Relaxed structures from a DFT study of a Ga vacancy near the interface of pseudomorphic Al0.5Ga0.5N on GaN(0001)

They can include metastable forms and reference structures, such as a clean host or a free molecule. Learned potentials proposed many of the starting structures, and made any amorphous part.

A periodic cell (Al80Ga239N320, charge +1), relaxed in HSE06:
639
Lattice="12.7344 11.0283 0 -12.7344 11.0283 0 0 0 25.6158" pbc="T T T"
N 0.001 1.84 0.727
N -4.778 4.595 0.683
N -1.591 4.597 0.726
N 1.589 4.595 0.681
N 4.777 4.597 0.726
N -6.37 7.352 0.683
N -3.182 7.354 0.726
N -0.003 7.352 0.681
N 3.185 7.354 0.726
N 6.364 7.352 0.682
N -11.141 10.111 0.729
N -7.962 10.109 0.683
N -4.774 10.111 0.727
N -1.595 10.109 0.682
N 1.593 10.111 0.726
N 4.773 10.109 0.682
N 7.96 10.111 0.727
N 11.14 10.109 0.684
N -9.553 12.866 0.683
N -6.366 12.868 0.727
N -3.186 12.866 0.683
N 0.001 12.868 0.728
N 3.181 12.866 0.683
N 6.368 12.868 0.727
N 9.548 12.866 0.682
N -4.778 15.623 0.683
N -1.591 15.625 0.729
N 1.589 15.623 0.683
N 4.777 15.625 0.728
N -3.182 18.382 0.728
N -0.002 18.38 0.683
N 3.184 18.382 0.728
Ga -3.189 3.674 1.336
Ga 0.004 3.68 1.349
Ga 3.178 3.675 1.335
Ga -4.78 6.431 1.336
Ga -1.587 6.437 1.349
Ga 1.586 6.431 1.335
Ga 4.779 6.437 1.349
Ga -6.372 9.188 1.337
Ga -3.179 9.194 1.349
Ga -0.006 9.188 1.335
Ga 3.188 9.193 1.349
Ga 6.361 9.188 1.336
Ga -7.965 11.946 1.337
Ga -1.598 11.944 1.337
Ga 4.77 11.944 1.336
Ga 11.137 11.946 1.337
Ga -4.771 11.951 1.35
Ga 7.964 11.951 1.349
Ga -6.364 14.708 1.349
Ga -3.19 14.702 1.337
Ga 3.178 14.702 1.338
Ga -4.782 17.459 1.337
Ga 1.586 17.459 1.339
Ga -0.006 20.216 1.338
Ga -9.546 9.194 1.351
Ga 9.555 9.194 1.351
Ga 1.596 11.95 1.35
Ga -11.138 11.952 1.35
Ga 0.004 14.707 1.351
Ga 6.372 14.707 1.35
Ga -1.588 17.465 1.351
Ga 4.78 17.465 1.351
N -3.186 3.675 3.296
N 0.001 3.678 3.303
N 3.181 3.676 3.295
N -4.778 6.433 3.296
N -1.591 6.435 3.303
N 1.589 6.433 3.295
N 4.776 6.435 3.303
N -9.55 9.191 3.305
N -6.37 9.19 3.296
N -3.183 9.192 3.304
N -0.003 9.19 3.295
N 3.185 9.192 3.303
N 6.364 9.19 3.295
N 9.552 9.192 3.305
N -11.142 11.949 3.305
N -7.962 11.947 3.296
N -4.775 11.949 3.304
N -1.595 11.946 3.296
N 1.593 11.949 3.304
N 4.773 11.947 3.296
N 7.96 11.949 3.304
N 11.14 11.947 3.296
N -6.367 14.706 3.304
N -3.186 14.704 3.297
N 0.001 14.706 3.305
N 3.181 14.704 3.297
N 6.368 14.706 3.305
N -4.778 17.461 3.296
N -1.591 17.463 3.305
N 1.589 17.461 3.298
N 4.776 17.463 3.305
N -0.003 20.218 3.297
Ga -0.002 1.839 3.931
Ga -4.775 4.596 3.934
Ga -1.593 4.595 3.931
Ga 1.592 4.596 3.934
Ga 4.773 4.595 3.931
Ga -6.367 7.353 3.935
Ga -3.185 7.352 3.931
Ga 0 7.353 3.934
Ga 3.181 7.352 3.93
Ga 6.367 7.353 3.934
Ga -11.144 10.11 3.932
Ga -7.959 10.111 3.935
Ga -4.777 10.109 3.931
Ga -1.592 10.11 3.934
Ga 1.59 10.108 3.931
Ga 4.775 10.11 3.934
Ga 7.957 10.109 3.931
Ga 11.142 10.111 3.935
Ga -9.551 12.868 3.934
Ga -6.369 12.866 3.931
Ga -3.184 12.867 3.934
Ga -0.002 12.865 3.931
Ga 3.184 12.867 3.935
Ga 6.365 12.866 3.931
Ga 9.551 12.868 3.934
Ga -4.776 15.624 3.934
Ga -1.594 15.623 3.932
Ga 1.592 15.624 3.936
Ga 4.774 15.623 3.932
Ga -3.186 18.38 3.931
Ga 0 18.382 3.936
Ga 3.182 18.38 3.933
N -0.002 1.839 5.89
N -4.776 4.595 5.892
N -1.593 4.595 5.89
N 1.591 4.596 5.892
N 4.774 4.595 5.89
N -6.368 7.352 5.893
N -3.185 7.352 5.89
N -0.001 7.353 5.892
N 3.182 7.352 5.89
N 6.366 7.353 5.892
N -11.144 10.109 5.892
N -7.96 10.11 5.893
N -4.777 10.109 5.89
N -1.593 10.109 5.892
N 1.59 10.109 5.89
N 4.774 10.109 5.892
N 7.957 10.109 5.89
N 11.142 10.11 5.893
N -9.551 12.867 5.892
N -6.369 12.866 5.89
N -3.185 12.866 5.892
N -0.002 12.866 5.891
N 3.183 12.866 5.893
N 6.366 12.866 5.89
N 9.55 12.867 5.892
N -4.777 15.624 5.892
N -1.593 15.623 5.892
N 1.591 15.624 5.894
N 4.774 15.623 5.892
N -3.185 18.38 5.891
N -0.001 18.381 5.894
N 3.182 18.38 5.893
Ga -3.184 3.677 6.523
Ga -0.001 3.677 6.523
Ga 3.182 3.677 6.523
Ga -4.775 6.433 6.523
Ga -1.593 6.433 6.523
Ga 1.591 6.434 6.523
Ga 4.773 6.433 6.523
Ga -9.552 9.191 6.523
Ga -6.367 9.191 6.523
Ga -3.185 9.19 6.523
Ga -0.001 9.19 6.523
Ga 3.182 9.19 6.523
Ga 6.366 9.19 6.523
Ga 9.548 9.191 6.522
Ga -11.144 11.949 6.522
Ga -7.96 11.949 6.523
Ga -4.777 11.947 6.523
Ga -1.593 11.947 6.522
Ga 1.59 11.946 6.522
Ga 4.775 11.947 6.523
Ga 7.958 11.947 6.523
Ga 11.142 11.949 6.523
Ga -6.37 14.704 6.523
Ga -3.186 14.704 6.522
Ga -0.002 14.703 6.523
Ga 3.183 14.704 6.523
Ga 6.367 14.704 6.522
Ga -4.777 17.462 6.522
Ga -1.594 17.462 6.523
Ga 1.591 17.462 6.524
Ga 4.775 17.462 6.523
Ga -0.001 20.219 6.523
N -3.184 3.676 8.481
N -0.002 3.676 8.484
N 3.182 3.677 8.481
N -4.776 6.433 8.481
N -1.593 6.433 8.483
N 1.591 6.434 8.481
N 4.773 6.433 8.483
N -9.552 9.19 8.485
N -6.368 9.191 8.481
N -3.186 9.19 8.484
N -0.001 9.19 8.482
N 3.182 9.19 8.484
N 6.366 9.19 8.482
N 9.548 9.191 8.483
N -11.144 11.949 8.483
N -7.96 11.948 8.481
N -4.778 11.947 8.484
N -1.594 11.946 8.481
N 1.59 11.946 8.483
N 4.775 11.946 8.481
N 7.958 11.947 8.484
N 11.142 11.948 8.481
N -6.37 14.704 8.484
N -3.187 14.703 8.48
N -0.001 14.703 8.485
N 3.182 14.704 8.483
N 6.367 14.703 8.483
N -4.778 17.461 8.481
N -1.594 17.462 8.485
N 1.591 17.461 8.486
N 4.774 17.462 8.485
N -0.002 20.219 8.484
Ga -0.003 1.839 9.114
Ga -4.774 4.595 9.111
Ga -1.594 4.595 9.115
Ga 1.591 4.596 9.113
Ga 4.772 4.595 9.115
Ga -6.365 7.354 9.11
Ga -3.185 7.351 9.115
Ga 0 7.352 9.113
Ga 3.181 7.351 9.115
Ga 6.365 7.353 9.112
Ga -11.145 10.112 9.11
Ga -7.957 10.112 9.11
Ga -4.777 10.109 9.115
Ga -1.592 10.109 9.112
Ga 1.589 10.107 9.115
Ga 4.775 10.109 9.112
Ga 7.955 10.109 9.115
Ga 11.14 10.112 9.109
Ga -9.551 12.869 9.112
Ga -6.37 12.866 9.115
Ga -3.185 12.866 9.111
Ga -0.003 12.862 9.111
Ga 3.184 12.863 9.109
Ga 6.365 12.865 9.114
Ga 9.55 12.868 9.112
Ga -4.777 15.624 9.111
Ga -1.597 15.621 9.109
Ga 1.591 15.623 9.11
Ga 4.776 15.621 9.11
Ga -3.189 18.381 9.111
Ga -0.001 18.381 9.11
Ga 3.182 18.38 9.113
N -0.004 1.838 11.077
N -4.773 4.596 11.071
N -1.595 4.594 11.077
N 1.592 4.597 11.071
N 4.771 4.594 11.076
N -6.364 7.354 11.07
N -3.187 7.35 11.076
N 0.001 7.353 11.071
N 3.179 7.351 11.077
N 6.366 7.353 11.071
N -11.146 10.112 11.072
N -7.956 10.112 11.07
N -4.779 10.107 11.077
N -1.592 10.109 11.071
N 1.588 10.107 11.077
N 4.776 10.109 11.071
N 7.955 10.107 11.077
N 11.14 10.113 11.069
N -9.55 12.869 11.071
N -6.371 12.865 11.076
N -3.184 12.866 11.071
N -0.005 12.86 11.074
N 3.185 12.863 11.068
N 6.364 12.864 11.077
N 9.551 12.868 11.071
N -4.776 15.624 11.071
N -1.601 15.619 11.07
N 1.592 15.623 11.077
N 4.776 15.62 11.072
N -3.192 18.38 11.074
N 0 18.381 11.078
N 3.18 18.379 11.082
Ga -3.186 3.675 11.711
Ga 0.001 3.679 11.701
Ga 3.179 3.677 11.712
Ga -4.776 6.431 11.71
Ga -1.59 6.434 11.701
Ga 1.588 6.432 11.712
Ga 4.774 6.434 11.701
Ga -9.549 9.199 11.691
Ga -6.37 9.189 11.711
Ga -3.183 9.19 11.7
Ga -0.004 9.188 11.712
Ga 3.184 9.19 11.701
Ga 6.363 9.188 11.711
Ga 9.55 9.192 11.7
Ga -7.963 11.949 11.71
Ga -4.777 11.947 11.7
Ga -1.598 11.942 11.71
Ga 1.592 11.946 11.7
Ga 4.774 11.943 11.71
Ga 7.96 11.948 11.7
Ga 11.138 11.949 11.71
Ga -11.142 11.953 11.699
Ga -6.369 14.706 11.7
Ga -3.192 14.7 11.71
Ga -0.008 14.698 11.686
Ga 3.188 14.696 11.697
Ga 6.372 14.703 11.699
Ga -4.783 17.459 11.71
Ga -1.601 17.458 11.687
Ga 1.589 17.46 11.698
Ga 4.783 17.459 11.691
Ga -0.005 20.227 11.698
N -9.523 9.213 13.649
N 0.02 14.718 13.642
N -1.57 17.473 13.643
N 4.81 17.474 13.649
N -3.213 3.659 13.681
N 0.03 3.695 13.658
N 3.152 3.66 13.681
N -4.804 6.414 13.68
N 1.56 6.417 13.681
N -1.561 6.451 13.657
N 4.803 6.451 13.657
N -6.4 9.172 13.682
N -3.155 9.207 13.657
N -0.031 9.173 13.681
N 3.213 9.209 13.658
N 6.337 9.172 13.681
N 9.582 9.206 13.659
N -7.991 11.932 13.68
N -1.626 11.928 13.68
N 4.746 11.929 13.681
N 11.112 11.931 13.681
N -11.113 11.968 13.658
N -4.748 11.964 13.657
N 1.621 11.967 13.659
N 7.99 11.964 13.658
N -6.34 14.723 13.657
N -3.218 14.685 13.682
N 3.161 14.684 13.667
N 6.4 14.72 13.658
N -4.81 17.443 13.68
N 1.561 17.443 13.704
N -0.029 20.209 13.668
Al 1.59 15.61 14.199
Al -0.012 18.384 14.201
Ga 3.188 18.383 14.232
Ga 0 1.844 14.273
Al -4.773 4.594 14.259
Ga -1.589 4.598 14.274
Al 1.589 4.597 14.261
Ga 4.775 4.598 14.274
Al -6.363 7.351 14.256
Ga -3.179 7.353 14.272
Al -0.001 7.352 14.261
Ga 3.184 7.354 14.274
Al 6.361 7.352 14.259
Ga -11.141 10.117 14.265
Al -7.959 10.114 14.256
Ga -4.773 10.11 14.274
Al -1.595 10.106 14.259
Ga 1.593 10.109 14.274
Al 4.773 10.106 14.26
Ga 7.959 10.11 14.274
Al 11.139 10.112 14.256
Al -9.552 12.87 14.26
Ga -6.366 12.87 14.272
Al -3.189 12.863 14.259
Ga -0.003 12.862 14.268
Al 3.184 12.862 14.255
Ga 6.371 12.864 14.272
Al 9.549 12.867 14.259
Al -4.782 15.622 14.259
Ga -1.596 15.621 14.266
Ga 4.783 15.622 14.265
Ga -3.189 18.38 14.268
N 1.556 15.352 16.083
N -0.251 18.484 16.087
N 0.026 1.86 16.234
N -4.804 4.576 16.159
N -1.563 4.613 16.234
N 1.558 4.579 16.159
N 4.802 4.614 16.234
N -6.376 7.335 16.157
N -0.031 7.334 16.159
N 6.327 7.334 16.157
N -3.148 7.369 16.233
N 3.21 7.37 16.234
N -11.114 10.139 16.234
N -7.979 10.11 16.157
N -4.746 10.126 16.234
N -1.626 10.085 16.157
N 1.62 10.126 16.234
N 4.743 10.087 16.158
N 7.987 10.125 16.234
N 11.105 10.1 16.158
N -3.22 12.844 16.158
N 3.157 12.839 16.157
N 9.516 12.85 16.158
N -9.583 12.853 16.159
N -6.336 12.889 16.233
N 0.017 12.867 16.232
N 6.398 12.879 16.234
N -4.813 15.605 16.158
N -1.575 15.634 16.235
N 4.815 15.634 16.233
N -3.175 18.395 16.233
N 3.448 18.532 16.161
Ga -3.188 3.672 16.803
Al 0.005 3.685 16.799
Ga 3.172 3.678 16.804
Ga -4.762 6.424 16.805
Al -1.582 6.437 16.799
Ga 1.582 6.43 16.803
Al 4.774 6.438 16.799
Ga -6.37 9.189 16.804
Al -3.179 9.19 16.799
Ga -0.009 9.183 16.803
Al 3.187 9.192 16.798
Ga 6.357 9.183 16.803
Al 9.551 9.194 16.799
Al -9.538 9.271 16.821
Al -4.774 11.949 16.799
Ga -1.615 11.926 16.804
Al 1.595 11.945 16.798
Ga 4.775 11.93 16.804
Al 7.966 11.948 16.799
Al -11.139 11.971 16.8
Ga -7.962 11.964 16.805
Ga 11.13 11.956 16.804
Al -6.367 14.711 16.799
Ga -3.213 14.688 16.805
Al -0.057 14.668 16.823
Ga 3.226 14.675 16.825
Al 6.388 14.697 16.799
Al -1.652 17.431 16.825
Al 4.852 17.432 16.821
Ga -4.806 17.454 16.804
Ga -0.005 20.27 16.826
N 0.034 3.698 18.694
N -1.557 6.454 18.693
N 4.807 6.454 18.693
N -9.518 9.223 18.7
N -3.151 9.209 18.693
N 3.217 9.211 18.693
N 9.585 9.21 18.694
N -11.109 11.97 18.694
N -4.744 11.967 18.694
N 1.625 11.968 18.693
N 7.994 11.967 18.693
N -6.335 14.726 18.693
N 0.024 14.72 18.7
N 6.402 14.723 18.694
N -1.568 17.476 18.701
N 4.82 17.475 18.7
N -3.215 3.659 18.762
N 3.151 3.66 18.763
N -4.803 6.414 18.763
N 1.559 6.416 18.763
N -6.401 9.172 18.763
N -0.033 9.173 18.762
N 6.336 9.171 18.762
N -7.991 11.934 18.763
N -1.628 11.926 18.763
N 4.746 11.926 18.762
N 11.11 11.934 18.762
N -3.218 14.686 18.764
N 3.16 14.68 18.767
N -4.812 17.443 18.763
N -0.034 20.212 18.768
N 1.563 17.448 18.984
Ga 0.007 1.849 19.337
Al -4.778 4.591 19.336
Ga -1.583 4.602 19.335
Al 1.585 4.595 19.334
Ga 4.781 4.602 19.335
Al -0.005 7.349 19.333
Al 6.356 7.349 19.335
Al -6.358 7.353 19.34
Ga -3.171 7.357 19.337
Ga 3.19 7.357 19.334
Al -7.955 10.118 19.34
Ga -4.765 10.115 19.336
Al -1.599 10.102 19.335
Ga 1.599 10.11 19.334
Al 4.77 10.102 19.334
Ga 7.964 10.116 19.335
Al 11.126 10.118 19.339
Al 3.182 12.849 19.338
Al -9.557 12.869 19.336
Ga -6.358 12.875 19.337
Al -3.193 12.861 19.336
Ga 0.003 12.854 19.341
Ga 6.378 12.868 19.337
Al 9.543 12.867 19.335
Al -4.786 15.62 19.336
Al 1.586 15.562 19.347
Ga -3.194 18.39 19.342
Al -0.058 18.409 19.349
Ga 3.238 18.413 19.34
Ga -11.136 10.127 19.351
Ga -1.594 15.623 19.351
Ga 4.793 15.622 19.351
N -4.811 4.575 21.226
N 1.556 4.576 21.225
N -6.401 7.333 21.227
N -0.035 7.333 21.225
N 6.331 7.333 21.226
N -7.993 10.091 21.227
N -1.628 10.089 21.226
N 4.74 10.089 21.225
N 11.106 10.091 21.227
N -9.586 12.847 21.226
N -3.22 12.846 21.226
N 3.149 12.846 21.226
N 9.515 12.847 21.226
N -4.811 15.604 21.227
N 1.556 15.597 21.232
N -0.042 18.365 21.233
N 0.03 1.857 21.296
N -1.562 4.614 21.295
N 4.805 4.614 21.295
N -3.153 7.37 21.295
N 3.213 7.371 21.294
N -11.113 10.129 21.302
N -4.746 10.127 21.295
N 1.622 10.128 21.294
N 7.989 10.127 21.294
N -6.337 12.885 21.296
N 0.029 12.883 21.296
N 6.397 12.884 21.295
N -1.564 15.641 21.302
N 4.807 15.641 21.301
N -3.156 18.399 21.297
N 3.219 18.402 21.298
Ga -3.193 3.671 21.867
Al 0.005 3.682 21.867
Ga 3.172 3.673 21.866
Ga -4.782 6.427 21.869
Al -1.586 6.437 21.867
Ga 1.581 6.429 21.865
Al 4.779 6.437 21.867
Al -9.543 9.201 21.875
Ga -6.376 9.186 21.869
Al -3.179 9.193 21.868
Ga -0.011 9.184 21.866
Al 3.188 9.193 21.867
Ga 6.356 9.184 21.866
Al 9.553 9.195 21.87
Ga -7.969 11.946 21.869
Ga -1.605 11.939 21.869
Al 1.597 11.948 21.869
Ga 4.767 11.939 21.868
Ga 11.131 11.946 21.869
Al -11.138 11.957 21.872
Al -4.772 11.951 21.868
Al 7.965 11.951 21.868
Al -6.364 14.709 21.868
Ga -3.2 14.696 21.871
Al -0.001 14.703 21.876
Ga 3.18 14.693 21.875
Al 6.377 14.706 21.871
Ga -4.791 17.455 21.869
Al -1.595 17.463 21.876
Ga 1.582 17.457 21.869
Al 4.788 17.464 21.874
Ga -0.013 20.222 21.876
N -3.218 3.657 23.823
N 0.035 3.697 23.761
N 3.149 3.658 23.823
N -4.81 6.414 23.824
N 1.557 6.415 23.822
N -1.557 6.454 23.76
N 4.81 6.454 23.76
N -9.516 9.212 23.764
N -6.402 9.171 23.824
N -3.149 9.211 23.761
N -0.034 9.172 23.822
N 3.218 9.212 23.76
N 6.333 9.171 23.823
N 9.586 9.211 23.762
N -7.993 11.929 23.824
N -1.626 11.928 23.824
N 4.741 11.928 23.823
N 11.108 11.929 23.824
N -11.108 11.969 23.763
N -4.741 11.968 23.761
N 1.626 11.969 23.762
N 7.994 11.968 23.761
N -6.333 14.726 23.761
N -3.219 14.685 23.825
N 0.034 14.725 23.764
N 3.15 14.685 23.826
N 6.402 14.725 23.763
N -4.81 17.443 23.824
N 1.558 17.443 23.821
N -1.558 17.482 23.765
N 4.81 17.482 23.764
N -0.034 20.2 23.827
Ga 0.004 1.843 24.393
Al -4.778 4.594 24.401
Ga -1.587 4.599 24.392
Al 1.588 4.594 24.399
Ga 4.78 4.599 24.392
Al -6.37 7.351 24.403
Ga -3.178 7.356 24.392
Al -0.004 7.351 24.399
Ga 3.188 7.356 24.391
Al 6.362 7.351 24.401
Ga -11.137 10.115 24.396
Al -7.962 10.109 24.403
Ga -4.77 10.113 24.393
Al -1.596 10.107 24.4
Ga 1.597 10.112 24.392
Al 4.771 10.107 24.4
Ga 7.963 10.113 24.393
Al 11.137 10.109 24.403
Al -9.555 12.866 24.401
Ga -6.362 12.871 24.393
Al -3.188 12.864 24.402
Ga 0.005 12.868 24.395
Al 3.18 12.863 24.403
Ga 6.373 12.869 24.393
Al 9.546 12.865 24.401
Al -4.781 15.622 24.402
Ga -1.589 15.626 24.396
Al 1.587 15.621 24.403
Ga 4.782 15.627 24.396
Ga -3.181 18.385 24.395
Al -0.005 18.379 24.404
Ga 3.189 18.385 24.396
